1. Al2S3 [R-3c]: G0W0@r2SCAN minimum vertical band gap from one-shot GW with spin-orbit coupling 4.19 eV, calculated offset of the smallest direct gap above the band gap in G0W0 with SOC 0.32 eV
2. MgHgZn$_2$Se$_4$ [I$\bar{4}$2m, No. 121]: G0W0@r2SCAN (with r2SCAN's spin-orbit coupling added) minimum vertical band gap from one-shot GW with spin-orbit coupling 2.16 eV, calculated offset of the smallest direct gap above the band gap in G0W0 with SOC 0.00 eV
3. MgZn2Se3 [Cc]: G0W0@r2SCAN (with r2SCAN's spin-orbit coupling added) minimum vertical band gap from one-shot GW with spin-orbit coupling 3.14 eV, calculated offset of the smallest direct gap above the band gap in G0W0 with SOC 0.00 eV
4. Sr$_4$Sb$_2$O [I4mm, No. 107]: G0W0@r2SCAN (with r2SCAN's spin-orbit coupling added) minimum vertical band gap from one-shot GW with spin-orbit coupling 2.03 eV, calculated offset of the smallest direct gap above the band gap in G0W0 with SOC 0.15 eV